Computed values

- diamond-cubic germanium (Fd$\bar{3}$m, #227), As–vacancy pair (E center), at the measured lattice, charge 0, spin 1/2, about Cs symmetry, nucleus: Ge with 3 Ge at 2.47 to 2.48 Å, with the most spin: HSE06 (remark: probably depends on the cell's size; sensitive to the k-mesh; rough, as it's sensitive to the k-mesh; the isotropic part lacks core polarization) ⁷³Ge isotropic HF parameter a -174 MHz, ⁷³Ge anisotropic hf coupling A$_{aniso}$ (A∥ = A$_{iso}$ + 2A_aniso) -14.6 MHz
- rutile germanium(IV) oxide (P4$_2$/mnm, #136), Cu-for-Ge substitution, charge -2, spin 1/2, about C2h symmetry, nucleus: Ge with 6 O at 1.83 to 1.96 Å, 3.38 Å from the atom with the most spin, mean of 2 alike: PBEsol on HSE06 geometries (remark: the isotropic part lacks core polarization) ⁷³Ge isotropic HF parameter a -1.94 MHz, ⁷³Ge anisotropic hf coupling A$_{aniso}$ (A∥ = A$_{iso}$ + 2A_aniso) -0.25 MHz